DFT results

r²SCAN run on chromium aluminum carbide (space group C2/m) finished: magnetic moment = 0.45 μB/atom